Simulation summary

triclinic C₂₈H₂₄HgN₂O₂S₂ (space group P1̄, #2) | r2SCAN+rVV10 shifted to the HSE06 gap | n (λ = 589 nm, E at 22° to a) 1.75 | refractive index at 589 nm for light polarized at 38° to b 1.95 | refractive index at 589 nm for light polarized at 52° to b 1.99
orthorhombic BaSrMgAs₂ (space group Cmc2₁, #36) | r2SCAN+rVV10 shifted to the HSE06 gap | refractive index along the a axis at 589 nm 3.47 | refractive index at 589 nm for light polarized along b 3.38 | RI at 589 nm (along c) 3.63
triclinic C₂₁H₂₁NO (space group P1, #1) | r2SCAN+rVV10 shifted to the HSE06 gap | RI at 589 nm (40° from the c axis) 1.70 | refractive index at 589 nm for light polarized at 14° to b 1.90 | n (λ = 589 nm, E at 34° to a) 2.04
Tl2BaCeCl8 (space group Pmmm) | r2SCAN+rVV10 shifted to the HSE06 gap | refractive index along the a axis at 589 nm 2.07 | refractive index at 589 nm for light polarized along b 1.66 | RI at 589 nm (along c) 1.96
orthorhombic KCuUTe₃ (space group Cmcm, #63) | r2SCAN+rVV10 shifted to the HSE06 gap | refractive index along the a axis at 589 nm 3.32 | refractive index at 589 nm for light polarized along b 2.76 | RI at 589 nm (along c) 4.30
tetragonal NaLa₅Se₈ (space group I4̄, #82) | r2SCAN+rVV10 shifted to the HSE06 gap | RI at 589 nm (polarization ⊥ c) 3.04 | RI at 589 nm (along c) 3.06
rhombohedral K₄Tb₃HoS₈ (space group R3̄m, #166) | r2SCAN+rVV10 shifted to the HSE06 gap | RI at 589 nm (polarization ⊥ c) 2.31 | RI at 589 nm (along c) 2.18
hexagonal Sr₅As₃H (space group P6₃/mcm, #193) | r2SCAN+rVV10 shifted to the HSE06 gap | RI at 589 nm (polarization ⊥ c) 3.39 | RI at 589 nm (along c) 3.12
orthorhombic CrAsTe (space group Pca2₁, #29) | r2SCAN shifted to the HSE06 gap | refractive index along the a axis at 589 nm 5.08 | refractive index at 589 nm for light polarized along b 4.94 | RI at 589 nm (along c) 5.07
orthorhombic CrSn₂F₁₁ (space group Iba2, #45) | r2SCAN+U shifted to the HSE06 gap | refractive index along the a axis at 589 nm 1.57 | refractive index at 589 nm for light polarized along b 1.58 | RI at 589 nm (along c) 1.59
K2Li4AsP (space group Pmm2) | r2SCAN shifted to the HSE06 gap | refractive index along the a axis at 589 nm 2.52 | refractive index at 589 nm for light polarized along b 2.82 | RI at 589 nm (along c) 2.78
orthorhombic CaGa₄S₇ (space group Pmn2₁, #31) | r2SCAN shifted to the HSE06 gap | refractive index along the a axis at 589 nm 2.37 | refractive index at 589 nm for light polarized along b 2.30 | RI at 589 nm (along c) 2.30